DFT results

[r²SCAN] ordered Zr0.25Ti0.75N in I4/mmm, no. 139, B_{N} (next to 4 Ti and 2 Zr), 1 in 16: substitution energy E_sub = 2.64 eV